Calculated properties

crystal	symmetry	system	functional	remark	result
near-interfacial O vacancy in the Al₂O₃/In₀.₅Ga₀.₅As(001) heterostructure (As-terminated substrate)	-	5.2 Å into amorphous Al₂O₃ from interface 1, the upper As-terminated In₀.₅Ga₀.₅As(001) face against Al₂O₃, site bonded to 3 Al	HISS	one site in one model; one charge is only metastable; the glass itself may hold the carrier; not converged with the cell's size; a lower structure may be missing; the same calculation in HSE06 missed its lab check	+2/+1 trap level above the In₀.₅Ga₀.₅As valence band edge 1.17 eV; +2/0 trap level above the In₀.₅Ga₀.₅As valence band edge 1.10 eV
In₂O₃ in the amorphous state	-	O atom (bonded to 3 In; 2.58 Å from the defect) at an O vacancy holding one H (charge +1; as H on metal; the missing O was bonded to 4 In; nearest metals In at 2.3 Å, In at 2.4 Å, In at 2.5 Å, In at 2.5 Å and In at 3.0 Å)	r2SCAN	not checked against measurements; a learned potential made the glass; without the cell's charged background, about 0.2 eV higher per unit of positive charge; with the core hole its sign may differ	initial-state oxygen 1s core-electron binding energy minus its mean value in the film without defects -0.33 eV; O 1s BE shift (initial state only, same atom, defective minus pristine) 0.19 eV
gaseous C6H5F	-	name: fluorobenzene	G0W0@ωB97X-D3(BJ)//ωB97X-D3(BJ)	not checked against measurements	binding energy of the occupied level numbered 13 from the HOMO, degenerate sets counted once 20.2 eV; binding energy of the occupied level numbered 14 from the HOMO, degenerate sets counted once 20.5 eV; binding energy of the occupied level numbered 15 from the HOMO, degenerate sets counted once 23.9 eV; binding energy of the occupied level numbered 16 from the HOMO, degenerate sets counted once 24.0 eV; binding energy of the occupied level numbered 17 from the HOMO, degenerate sets counted once 27.0 eV; binding energy of the occupied level numbered 18 from the HOMO, degenerate sets counted once 37.8 eV
amorphous HfO₂ with 6.7 OH groups/nm²	-	W atom (in Cl5W; bonded to 5 Cl, and to O of the surface) of reacted WCl6 (split into Cl5W (on Hf and O) and Cl (on Hf)), at a coverage of 0.84/nm²	r2SCAN ΔSCF on r2SCAN+rVV10 geometries	not checked against measurements; one small patch, and a learned potential made the glass; other products may be lower; less sure, as electrons probably drifted into a level that the hole pulls down; less sure for a transition metal in a compound	shift in W 4f7/2 core ionisation energy relative to tungsten attached to 6 Cl in WCl₆ gas -2.38 eV; final-state term of ΔBE(W 4f7/2) vs. gas-phase WCl₆ (reference W bonded to 6 Cl) -1.10 eV
reaction Ni(tmeda)* → Ni* + tmeda* on Al-terminated NiAl(100)	-	tmeda: tetramethylethylenediamine	rev-vdW-DF2	this method puts whole depositions too far uphill	reaction energy with each species adsorbed separately 0.25 eV
AlSb (F-43m) with Si on 6.25% of the Sb sites (1.1×10²¹ cm⁻³)	-	periodic array of neutral dopants, at the undoped r2SCAN+rVV10 lattice, no spin-orbit coupling	r2SCAN	the same calculation in HSE06 missed its lab check	calculated dopant-induced band-gap change ΔEg between host-derived band edges -0.044 eV
Ga₂O₃ in the amorphous state	-	Ga atom (bonded to 4 O; to 5 O without the defect; 2.27 Å from the defect) at an O vacancy holding one H (charge +1; as H on metal; the missing O was bonded to 3 Ga; nearest metals Ga at 1.8 Å, Ga at 2.2 Å, Ga at 2.3 Å, Ga at 3.1 Å and Ga at 3.6 Å)	HSE06 on r2SCAN geometries	such values missed their lab check; a learned potential made the glass	⁷¹Ga NMR quadrupolar coupling parameter C_Q 18.8 MHz
amorphous In-Ga-O with In:Ga = 2:1	-	Ga atom (neighbours O at 1.80, 1.88 and 1.91 Å; H at 1.74 Å; nearest metal In at 3.21 Å; 1.74 Å from the defect) at an O vacancy holding two H (charge +2; as one H on metal and a hydroxyl; the missing O was bonded to 2 In and 1 Ga; nearest metals Ga at 1.9 Å, In at 2.2 Å, In at 2.2 Å, In at 3.4 Å and In at 3.7 Å)	LAK ΔSCF on r2SCAN geometries	not checked against measurements; a learned potential made the glass; without the cell's charged background, about 0.2 eV higher per unit of positive charge	Ga 2p core-level binding energy shift relative to the Ga average in the defect-free film 0.46 eV
zinc-blende ZnS(110), with one H2S for each top Zn, a third of them split into SH and H	-	band of the torsion of SH bonded to Zn (mixed with the torsion of SH2 bonded to Zn; one mode per cell) at the reacting site before the step S-H* + MoO2Cl2 → S-MoO2Cl* + HCl, 1.2 nm² cell	r2SCAN+rVV10	less sure, as it couples to atoms that were held	participation of the named motion in the band 70 %
tetragonal (P42/nmc) Hf0.5Zr0.5O2 with Ba on 6.25% of the cation sites and compensating vacancies on 3.12% of the O sites	-	clamped to the polar phase's (001) plane at 0% biaxial strain, in its own lowest orientation, one quasi-random Hf15Zr15Ba2O62 cell	r2SCAN+rVV10	not checked against measurements; the tetragonal cell is distorted, and is tetragonal only on average	smallest pseudocubic lattice constant 5.035 Å; second-longest pseudocubic lattice parameter 5.123 Å; longest pseudocubic lattice parameter 5.297 Å
wurtzite GaN	-	complex formed by Ca incorporated on the Ga sublattice and a Ga vacancy, spin-polarized, total moment 1 μB at charge state +1 and 0 μB at charge state 0	DD-r2SCAN	the same atoms are lower as another defect; the carrier changes its orbital on the way; such barriers missed their lab check, and real ones can be far lower	ΔEb for electron capture, q = +1 (classical, from potential energy curves along the configuration coordinate) 1.14 eV; Marcus electron-capture barrier, q = +1 1.20 eV; Eb (Marcus), hole capture, q = 0 0.11 eV
Ti transport along the Σ11 (113)/[11̄0] symmetric tilt grain boundary in face-centred cubic Ir	-	-	r2SCAN	this method missed its lab check	Q ∥ [11̄0] (incl. any defect formation) 2.67 eV; Q ∥ [332̄] (incl. any defect formation) 3.78 eV; change in diffusion activation energy from bulk to boundary (direction of lowest activation energy) -1.76 eV; activation energy of the triple product sδD_gb minus that of bulk diffusion (easiest direction) -1.75 eV
TiSi₂O₆ in the amorphous state	-	one CH4 molecule, site of lowest insertion energy in one supercell, nearest atom of the unperturbed glass 3.01 Å from its center, tightest contact H–O 2.42 Å	rev-vdW-DF2 on r2SCAN+rVV10 geometries	not checked against measurements; a learned potential made the glass	incorporation energy E_inc (free-gas reference, negative means bound) -0.24 eV
rhombohedral Bi₂Te₃	R3̄m	Ti incorporated on the Bi sublattice, under the most favourable growth conditions for the dopant, Δμ_Ti = -1.61 eV and Δμ_Bi = 0 eV relative to the elemental phases	r2SCAN+rVV10 with HSE06 band edges	not checked against measurements	E_f(q = +1, EF = E_VBM) 0.11 eV; E_f(q = 0, EF = E_VBM) 0.63 eV; E_f(q = -1, EF = E_VBM) 1.58 eV; formation energy (EF = Eg/2) 0.53 eV
wurtzite-structure GaN containing 16.7 at.% zinc and 16.7 at.% zirconium relative to total cations	-	(0001) layer, +2% biaxial strain, one quasi-random Ga₃₂Zn₈Zr₈N₄₈ structure, lowest polarization-inversion path found with no constraint on the path, 48 formula units	r2SCAN+rVV10	not checked against measurements	polarization switching barrier 82.1 meV per formula unit
a shorted capacitor of polar (Pca21) Hf0.5Zr0.5O2 (001) between Mo(110) electrodes	-	8 cation planes thick, ordered alloy, bcc Mo strained to fit the film, single domain, polarization counted from cubic fluorite, with Ge in place of all the outermost cations at its top interface, polarized toward the top interface, planes counted from the interface that the polarization points away from	r2SCAN+rVV10	not checked against measurements; an interface reacted	average Bader charge of the cations in cation plane 1 2.44 e; average Bader charge of the cations in cation plane 2 2.67 e; average Bader charge of the cations in cation plane 3 2.67 e; average Bader charge of the cations in cation plane 4 2.67 e; average Bader charge of the cations in cation plane 5 2.67 e; average Bader charge of the cations in cation plane 6 2.67 e
Hf₀.₅Zr₀.₅O₂:Sr (Pca2₁, 3.12% cation-site substitution, 1.56% of O sites vacant for charge balance)	-	film constrained in plane to the (001) net of the polar phase, biaxially strained by -2%, own lowest-energy orientation, alloy modeled by one Zr₁₆Hf₁₅SrO₆₃ SQS	LDA	not checked against measurements	calculated bandgap energy (counting any defect levels) 3.63 eV
gaseous Pd(allyl)F	-	name: (allyl)fluoropalladium	binary-encounter-Bethe (BEB) theory on G0W0 levels//ωB97X-D3(BJ)	not checked against measurements	total electron ionization cross section at 70 eV 15.0 Å²; total electron ionization cross section at 100 eV 15.0 Å²; total electron ionization cross section at 200 eV 12.6 Å²; total electron ionization cross section at 500 eV 7.72 Å²; total electron ionization cross section at 1000 eV 4.77 Å²
gas-phase dissociative ionization e⁻ + ScEt2(NH2) → ScEt2⁺ (rearranged) + NH2 + 2 e⁻	-	-	CCSD(T)//ωB97X-D3(BJ)	not checked against measurements	0 K thermochemical threshold energy 9.85 eV
clean (0001) face of Al₂O₃ in the alpha phase	-	N atom (bonded to H and 2 C, and to Al of the surface) of intact adsorbed HNEtMe, at a coverage of 0.73/nm²	r2SCAN ΔSCF on r2SCAN+rVV10 geometries	-	EB(N 1s) (adsorbate-free surface E_vac = 0, calibrated to one experimental line) 406.07 eV
2H-AlN	-	complex formed by Si incorporated on the Al sublattice and a N vacancy, charge -1, spin 1/2, about Cs symmetry, nucleus: Si with 3 N at 1.83 to 1.87 Å, part of the defect, 2.78 Å from the atom with the most spin	PBEsol on HSE06 geometries	the isotropic part lacks core polarization	²⁹Si a_iso 22.6 MHz; anisotropic ²⁹Si hyperfine constant b (A∥ = a + 2b) -3.80 MHz
gaseous Mn(EtCp)2	-	name: bis(ethylcyclopentadienyl)manganese	G0W0@ωB97X-D3(BJ)//ωB97X-D3(BJ)	not checked against measurements; a ground state's spin is unsure	binding energy of the occupied level numbered 7 from the HOMO, degenerate sets counted once 8.7 eV; binding energy of the occupied level numbered 8 from the HOMO, degenerate sets counted once 8.8 eV; binding energy of the occupied level numbered 9 from the HOMO, degenerate sets counted once 9.0 eV; binding energy of the occupied level numbered 10 from the HOMO, degenerate sets counted once 12.1 eV; binding energy of the occupied level numbered 11 from the HOMO, degenerate sets counted once 12.4 eV; binding energy of the occupied level numbered 12 from the HOMO, degenerate sets counted once 12.9 eV
monoclinic ZrO₂	P2₁/c	complex formed by Si incorporated on the Zr sublattice and Si incorporated on the Zr sublattice, ground-state configuration in each charge state	HSE06	the supercell may bias an open shell's anisotropy; not checked against measurements	change in defect formation energy at -1.5% volumetric strain under hydrostatic deformation, charge state +1, Fermi level at the VBM -136 meV; change in defect formation energy at +1.5% volumetric strain under hydrostatic deformation, charge state +1, Fermi level at the VBM 106 meV; formation enthalpy change of the defect in charge state +1 with -2% equibiaxial strain in the (001) plane, Fermi energy at the valence-band edge -856 meV; formation enthalpy change of the defect in charge state +1 with +2% equibiaxial strain in the (001) plane, Fermi energy at the valence-band edge 392 meV; strain-induced shift in formation energy for charge state q = +1 with EF at the valence band maximum, uniaxial stress along [100], ε = -1% -132 meV; strain-induced shift in formation energy for charge state q = +1 with EF at the valence band maximum, uniaxial stress along [100], ε = +1% 128 meV
β-Si3N4	P63/m	C on Si's site next to C on Si's site, net spin 1 μB at charge +1 and 0 μB at charge 0, in a metastable form at charge 0	DD-r2SCAN	the pair isn't bound at some charges; such values missed their lab check	energy released on relaxing charge state +1 from the equilibrium geometry of charge state 0 to its own 1.07 eV; SHR in charge state +1, from the geometry of charge state 0 12; effective harmonic phonon energy of the q = +1 potential energy curve in the +1/0 configuration coordinate diagram 83 meV; energy released on relaxing charge state 0 from the equilibrium geometry of charge state +1 to its own 1.09 eV; SHR in charge state 0, from the geometry of charge state +1 11; effective harmonic phonon energy of the q = 0 potential energy curve in the +1/0 configuration coordinate diagram 91 meV
amorphous mixed oxide of indium, gallium and zinc in the atomic proportions 1:4:1	-	O atom (bonded to 3 Ga and 1 Zn; to 2 Ga and 1 Zn without the defect; 3.65 Å from the defect) at an O vacancy holding two H (charge +2; as one H on metal and a hydroxyl; the missing O was bonded to 3 Ga; nearest metals Ga at 1.5 Å, Zn at 2.9 Å, Ga at 3.0 Å, Ga at 3.0 Å and Ga at 3.0 Å)	LAK on r2SCAN geometries	such values missed their lab check; a learned potential made the glass; includes a lasting rearrangement of the glass	C_Q(¹⁷O) 3.71 MHz
HfF₄(100) surface	-	ligand transfer F* + BCl3 → Cl* + BFCl2, which hands Cl to a top Hf atom (originally bonded to 6 F; already with 1 Cl in place of as many F), periodic surface cell, 1.52 nm² in area	HSE06-D3(BJ)//r2SCAN+rVV10	r2SCAN+rVV10 missed its lab check on barriers; a more strongly bound state lies off this path; no saddle was found	overall barrier including desorption (largest rise from any state to a later one) 0.48 eV
uncoated wurtzite-phase ZnO (101̄0)	-	ordered monolayer of the carboxylic acid C8H8O2 (R-COOH → RCOO* + H*, R = benzyl, H* on a surface anion), surface density 2.39 molecules per nm², 2 in each cell	rev-vdW-DF2	-	average number of bonds to the surface 2 per molecule; mean d(O_mol–Zn_surf) 2.03 Å
Si-O bond breaking by H₃PO₄(aq) in SiO₂ modeled as a Si(OSiH₃)F₂-OSiH₃ cluster	-	microsolvated by 2 extra waters, 1 mol/L etchant, associative route, not the most favorable path found	ωB97M-V/C-PCM//B3LYP-D4	this method missed its lab check	ΔG‡(25 °C, largest rise from reactants or any earlier minimum) 76.0 kJ mol⁻¹
reaction of the HF₂⁻ anion with Si(OH)₂F–OSiH₃ (model compound for SiO₂) that cleaves the Si–O linkage in water	-	2 extra explicit H2O, [etchant] = 1 M, associative pathway	ωB97M-V/SMD//B3LYP-D4	this method missed its lab check	free energy of the pre-reaction complex with respect to the isolated reactants at 25 °C 5.3 kJ mol⁻¹; Gibbs free energy of the first transition state (Si-F bond formation) relative to the separated reactants at 25 °C 19.6 kJ mol⁻¹; relative free energy ΔG of the adduct IM1 at 25 °C (separated reactants taken as zero) 8.0 kJ mol⁻¹; ΔG of the second intermediate vs. separated reactants (adduct, 25 °C) 26.0 kJ mol⁻¹; ΔG of the product complex vs. separated reactants (25 °C) -6.7 kJ mol⁻¹
3C-SiC	F4̄3m	Ca incorporated on the C sublattice, 1E20 defects/cm3 of charge +2, Ca relaxes away from the ideal site, phonon scattering by carriers not included	HSE06 (partly with r2SCAN force constants) + T-matrix and Boltzmann transport	the same calculation in r2SCAN missed its lab check on dopants that give free carriers; from a small supercell, whose images affect the defect strongly	mean phonon-defect scattering rate τ⁻¹ at 2 THz from the mass perturbation VM alone 0.069 ns⁻¹; mean phonon-defect scattering rate τ⁻¹ at 3 THz from the mass perturbation VM alone 0.40 ns⁻¹; mean phonon-defect scattering rate τ⁻¹ at 4 THz from the mass perturbation VM alone 1.5 ns⁻¹; mean phonon-defect scattering rate τ⁻¹ at 6 THz from the mass perturbation VM alone 15 ns⁻¹; mean phonon-defect scattering rate τ⁻¹ at 8 THz from the mass perturbation VM alone 65 ns⁻¹; mean phonon-defect scattering rate τ⁻¹ at 12 THz from the mass perturbation VM alone 28 ns⁻¹
amorphous In-Ga oxide (In:Ga = 1:1)	-	In atom (with a share of the trapped electrons; neighbours O at 2.05, 2.10 and 2.13 Å; nearest metal In at 2.75 Å; 1.56 Å from the defect) at an O vacancy with one H 2.5 Å away (charge -1; as H on metal; the missing O was bonded to 3 In; the metals nearest to the vacant site are In at 1.6 Å, In at 1.9 Å, In at 2.2 Å, Ga at 3.2 Å and In at 3.5 Å)	r2SCAN ΔSCF	not checked against measurements; a learned potential made the glass; metals trap two of the electrons, and in HSE06 such forms are almost never as stable as charge +1; without the cell's charged background, about 0.2 eV higher per unit of positive charge	In 3d core-level binding energy shift relative to the In average in the defect-free film -0.55 eV
reaction Co(Me-amd)2(g) + 6 SiH2Cl2(g) → CoSi2(s) + 4 SiHCl3(g) + 2 C2H2(g) + 4 HCN(g) + 9 H2(g)	-	Me-amd: N,N'-dimethylacetamidinate	rev-vdW-DF2	this method missed its lab check, putting depositions too far uphill	electronic energy change of the reaction, ΔE 9.28 eV; thermodynamic driving force as ΔG of reaction at 200 °C, each gas at 1 bar 0.33 eV; thermodynamic driving force as ΔG of reaction at 300 °C, each gas at 1 bar -1.18 eV; thermodynamic driving force as ΔG of reaction at 400 °C, each gas at 1 bar -2.72 eV